TlCu14In7Ga6O28 (P-3), (11-20) surface; DFT (r2SCAN); IP: 4.72 eV
trigonal In2Mg2N3 (P-3m1, no. 164), (0001)-oriented surface; DFT (r2SCAN); IP: 3.26 eV
orthorhombic CdCu2SiS4 (Pmn21, no. 31), (010)-oriented surface; r2SCAN+rVV10; IP: 5.32 eV
P-copper tungsten sulfide, (001)-oriented surface; DFT (r2SCAN); IP: 5.87 eV
monoclinic Nb8PbO21 (P2/c, no. 13), (100)-oriented surface; DFT (r2SCAN); IP: 5.61 eV
monoclinic CdAg2GeS4 (Pc, no. 7), (010)-oriented surface; r2SCAN+rVV10; IP: 5.98 eV
pre-perovskite lead titanate, (110)-oriented surface; DFT (r2SCAN); IP: 5.31 eV [expt.: PbTiO3 (P4mm): ionisation energy = 6.9 eV (valence band maximum relative to vacuum)]
Bi4Cu4S9 (Pnma), (100) surface; DFT (r2SCAN); IP: 4.75 eV
monoclinic Sn4Ag3Li5O12 (C2/m, no. 12), (001)-oriented surface; r2SCAN+rVV10; IP: 4.26 eV
TlCd2O2(BO3) (P2/m), (111) surface; DFT (r2SCAN); IP: 5.81 eV
orthorhombic SrGe2B2O8 (Pnma, no. 62), (100)-oriented surface; DFT (r2SCAN); IP: 7.10 eV
orthorhombic Ag2S3 (Fdd2, no. 43), (010)-oriented surface; r2SCAN+rVV10; IP: 5.29 eV
monoclinic HfGaLaCaO6 (Pc, no. 7), (010)-oriented surface; DFT (r2SCAN); IP: 6.29 eV
trigonal CdMg2S3 (P-3m1, no. 164), (10-14)-oriented surface; DFT (r2SCAN); IP: 5.59 eV
KNi2TiO3(AsO4) (R-3), (0001) surface; r2SCAN+U+rVV10; IP: 4.65 eV
alpha-quartz silica (P3221, no. 154), (01-11)-oriented surface; DFT (r2SCAN); IP: 8.31 eV [expt.: SiO2 (amorphous): ionisation energy = 9.4 eV]
tetragonal lead(IV) sulfide (I4/mcm, no. 140), (112)-oriented surface; DFT (r2SCAN); IP: 4.32 eV
cubic Sn2Ag3Si3P6 (I-43m, no. 217), (110)-oriented surface; r2SCAN+rVV10; IP: 5.20 eV
monoclinic IrSiP3 (Pc, no. 7), (010)-oriented surface; DFT (r2SCAN); IP: 5.38 eV
monoclinic Li2VO4H (P21, no. 4), (001)-oriented surface; r2SCAN+rVV10; IP: 7.68 eV
chalcopyrite silver gallium selenide, (110)-oriented surface; r2SCAN+rVV10; IP: 5.94 eV
triclinic Zr6SiBr8Cl4 (P-1, no. 2), (001)-oriented surface; DFT (r2SCAN); IP: 3.70 eV
tetragonal ordered Ga0.75Al0.25N (I-42m, no. 121), (102)-oriented surface; DFT (r2SCAN); IP: 5.93 eV
hexagonal NbKS2 (P63/mmc, no. 194), (0001)-oriented surface; DFT (r2SCAN); IP: 2.16 eV